Computed values

RhNiTi₂ intermetallic (P4/mmm, No. 123), constrained to the RhNiAl₂ lattice / WC (remark: doubtful) / mean Fermi velocity: 3.066 10⁵ m/s
La₂Se₂S (P-3m1, No. 164) / SevenNet-l3i5 (machine-learned potential) (remark: doubtful: it relaxed to a cell whose proportions differ from the given one's by over 8%) / lowest optical phonon at the zone centre (negative if imaginary): 67.49 cm⁻¹